LAK on r²SCAN geometries gives a Zn atom (bonded to 3 O; 3.31 Å from the defect) at an O vacancy (charge +2; the missing O was bonded to 1 In and 1 Ga; nearest metals In at 2.4 Å, Ga at 2.5 Å, In at 3.0 Å, Ga at 3.3 Å and Zn at 3.3 Å) in low-density amorphous structure of InGaZnO₄ at 4.75 grams per cubic centimetre (remark: such values missed their lab check; a learned potential made the glass; includes a lasting rearrangement of the glass) a C_Q(⁶⁷Zn) of 48.9 MHz.